Measurements on CuS (hexagonal, P63/mmc) find a formation enthalpy of -53 kJ/mol. Calculations on CuS in P42/mmc with LDA yield a formation energy of -0.26 eV/atom.

With PET-MAD-S 1.6 (machine-learned potential), we obtain for TlPbI₃ in Pm3̄m, no. 221 a formation energy of -0.76 eV/atom.